Simulation summary

| compound | system | theory | d$_{NN}$(Re–O) at q = -2 [Å] | off-centre displacement of the Re atom at charge -2 [Å] |
|---|---|---|---|---|
| cubic Sc$_2$O$_3$ | point defect Re$_{\mathrm{Sc}}$, on the 8a site with 6 O neighbours at a mean 2.12 Å | HSE | 2.21 | 0.28 |